Simulation summary

the initial complex formed between SiCl(CH3)2(OH) and H2O in the gas phase before protolytic cleavage to SiCl(CH3)(OH)2 and CH4 (multiplicity: singlet) was studied in r2SCAN-D4//ωB97X-D3(BJ) (remark: not checked against measurements), where its enthalpy relative to the separated reactants at 298 K equals -28.9 kJ/mol.

Within PBEsol ΔSCF on r2SCAN geometries, a substitutional F impurity at the O site neighboring a substitutional Y impurity at the Zr site in HZO in Pc (polar orthorhombic phase, Hf and Zr in alternate (001) planes, charge 0, on the O site with 2 Zr at 2.04 to 2.16 Å and 1 Hf at 2.13 Å, atom: Y with 6 O at 2.19 to 2.34 Å and 1 F at 2.20 Å, part of the defect) (remark: such values missed their lab check, which had only other elements) is found to have an Y 3d XPS chemical shift vs. Y on the Hf site (q = -1) of 0.46 eV.

A P interstitial in tantalum nitride in P-62m (most stable site, P takes a site of N and pushes that atom out, P next to 5 N and 5 Ta, host N displaced off the lattice sites) was studied in r2SCAN, where its closest P-N contact equals 2.24 Å, its closest P-Ta contact equals 2.26 Å and its distance from P to the nearest ideal N lattice site (vacant) equals 0.13 Å.

Within r2SCAN+rVV10, the etch step (*NH)3SiF + HF(g) + HF(g) → (*NH)2SiF2 + *NH2 + HF(g) (HF breaking the Si-N back bond, with a second HF as the proton's relay; NH in place of three of the site's O neighbours) on α-cristobalite SiO2(101) with 4.9 single silanols per nm² (1.63 nm² cell) (remark: not checked against measurements) is found to have an energy of the separated products relative to the separated reactants of -0.54 eV, a ΔE_rxn (separated reactants → separated products, most favourable site found) of -0.73 eV and a ΔE_rxn (separated reactants → adsorbed products, before desorption) of -1.15 eV.

Within r2SCAN molecular dynamics, a recoiling S atom in WS2 (2H polytype, bonded to 3 W, 150-atom cell at 0 K, at r2SCAN+rVV10's lattice, kicked along [0.7 0.3 -1 0.48], 31° from pointing at a bonded neighbour, on a line that passes 0.8 Å from the S atom 4.4 Å ahead) is found to have a maximum excursion d_max of the primary knock-on atom (PKA) following a recoil of 6.91 eV of 0.92 Å, a maximum excursion d_max of the primary knock-on atom (PKA) following a recoil of 11.9 eV of 1.59 Å, a maximum excursion d_max of the primary knock-on atom (PKA) following a recoil of 14.3 eV of 2.43 Å, a maximum excursion d_max of the primary knock-on atom (PKA) following a recoil of 17.2 eV of 2.73 Å, a maximum excursion d_max of the primary knock-on atom (PKA) following a recoil of 20.6 eV of 2.06 Å and a maximum excursion d_max of the primary knock-on atom (PKA) following a recoil of 24.8 eV of 2.68 Å.

interstitial Au in amorphous InGaZnO4 (averaged over cells with only the lowest-energy site of each counted) was studied in r2SCAN+rVV10 on r2SCAN geometries (remark: not checked against measurements; a learned potential made the glass), where its (3+/+) thermodynamic transition level above the valence band edge equals 0.21 eV.

The reaction 1/2 Cl2(g) → Cl(surface) on rearranged form of bare β-Si3N4(0001), after adsorbing 9.3 Cl per nm² (1.50 nm² cell) was studied in RPBE//r2SCAN+rVV10 (remark: not checked against measurements; a rebuilt layer, which a real surface needn't reach; its edge-sharing tetrahedra may be unusually reactive), where its mean differential reaction energy over the range from zero to this coverage equals -1.23 eV and its avg. reaction energy, initial coverage 5.3 nm⁻², final coverage as stated equals -0.47 eV.

The etch step (*Ge)GeI3 + I2(g) → *GeI + GeI4(g) (I2 breaking the last Ge-Ge back bond; once the site has reacted with 2 HI) on Ge(111) with one H bonded to every outermost Ge atom (surface unit cell of 1.25 nm²) was studied in r2SCAN+rVV10, where its ΔZPE_ads (before reaction) equals 0.01 eV and its ΔZPE of reaction (separated reactants → separated products) equals 0.01 eV.

Zn–O cleavage by HCl(aq) in Zn(OH)(H2O)2–OIn(OH)2(H2O) (In, Ga, Zn or Sn oxide model cluster, e.g. for IGZO or ITO) (1 M pre-complexed etchant, +3 explicit H2O, new metal-ligand bond forms first) was studied in ωB97M-V/SMD//B3LYP-D4 (remark: this method missed its lab check; includes the metal's uptake of water; the metal may hold too few waters; forms with a further bridge, which can be much lower, were left out), where its Gibbs free energy of the reactant complex relative to the separated reactants at 25 °C equals -79.9 kJ/mol, its first transition-state free energy referenced to the reactants at infinite separation (zinc–chlorine bond formation, 25 °C) equals -65.5 kJ/mol, its free energy at 25 °C of the intermediate with the bond unbroken and a new non-aqua ligand on the metal centre, relative to the isolated reactants equals -100.8 kJ/mol, its Gibbs energy of the second transition state relative to the separated reactants, Zn–O forms and Zn–O breaks, 25 °C equals -59.5 kJ/mol and its Gibbs free energy of the product complex relative to the separated reactants at 25 °C equals -81.8 kJ/mol.

Within r2SCAN+rVV10, the reaction GeH4(g) → GeH3* + H* (dissociative adsorption; GeH3 goes to the N atom and H to the Al atom) at two bonded surface atoms (bare Al and bare N) on clean AlN (10-10) facet (surface cell area 1.23 nm²) (remark: not checked against measurements) is found to have a ΔE_ads before reaction (negative if bound) of -0.56 eV, a product energy referenced to the separated reactants of -2.06 eV and an E_rxn at the most stable site found (product vs. separated reactants) of -2.30 eV.

Within r2SCAN on HSE06 geometries, a substitutional F impurity at the O site neighboring a substitutional N impurity at the O site in hafnon (hafnium silicate) (charge -1, spin 1/2, about Cs symmetry, nucleus: N with 1 Si at 1.63 Å and 2 Hf at 2.06 to 2.08 Å, part of the defect, 1.63 Å from the atom with the most spin) (remark: this charge is never the stable one; in a test radical the isotropic part was over 25% off the all-electron value) is found to have a ¹⁴N Fermi contact hyperfine constant of 22.5 MHz and a nitrogen-14 anisotropic hyperfine parameter (A∥ − a)/2 of 3.82 MHz.

Within ωB97M-V/C-PCM//B3LYP-D4, the breaking of the Ge-O bond in a cluster model of GeO2, Ge(OH)3-OGe(OH)3, on reaction with HF2⁻ in the aqueous phase (no added explicit waters, c(etchant) = 1 mol dm⁻³, via an associative pathway) (remark: this method missed its lab check; the change with temperature is unreliable; the vibrations don't confirm a saddle; with so few waters the barrier may be far off) is found to have a log10 of the Eyring rate constant per bond (s⁻¹) at 80 °C and 1 M etchant of 7.8.